Compound; Case; Theory; Remark; Change in adsorption energy relative to the clean surface (positive = weaker binding) [eV]
CH2OH* on PhEt-covered Ru(10-15) (1.8 PhEt nm⁻²); 1.69 nm² cell, PhEt: ethylbenzene; rev-vdW-DF2; "this method missed its lab check on clean surfaces; the clean surface's cell may differ in width"; 0.48